Hf4Ta4GeSi8As3SeS3 in P4mm, metal: Al, role: anode by r2SCAN meta-GGA → average voltage vs. Al down to 0.05 V 0.20 V, Al storage capacity down to 0.05 V 188 mAh/g, volume expansion on discharge to 0.05 V vs. Al metal 36 %